compound & case & functional & remark & result \\
\hline
a-SiO$_{2}$ (4.1 OH/nm²) & band of the umbrella of CH3 bonded to N (one mode per cell) at the reacting site after the step (O)2Hf(NEtMe)2* + H2O → (O)2Hf(NEtMe)(OH)* + HNEtMe (earlier: Hf(NEtMe)4 binds at O-H and loses NEtMe as HNEtMe, then the grafted group loses NEtMe as HNEtMe to another O-H), cell area 1.5 nm² & DFT-PBEsol & such values missed their lab check in r2SCAN+rVV10; one small patch, and a learned potential made the glass; the product may have lower forms & harm. freq. 1377 1/cm \\
β-Si$_{3}$N$_{4}$(0001) with 6.0 NH$_{2}$/nm² and 6.0 NH/nm² & band of the C-H stretch of CH bonded to two C and Ru (4 modes per cell) at the reacting site after the step N-H* + Ru(EtCp)(dmpd) → N-Ru(EtCp)* + Hdmpd (dmpd = 2,4-dimethylpentadienyl), cell area 1.5 nm² & DFT-PBEsol & such values missed their lab check in r2SCAN+rVV10; the product may have lower forms & intensity-weighted mean harmonic frequency 3122 1/cm \\
ferroelectric orthorhombic hafnium dioxide & Si replacing Hf complexed with Sc replacing Hf, charge -1, C1 symmetry, local vibrational mode: the 2nd highest of 2, mainly a stretch of O-Si & HSE06 at r2SCAN's lattice & its lab check passed, but had no case like this; the structure may be metastable in r2SCAN; may lie within the host's longitudinal optical band & harm. freq. 840 1/cm \\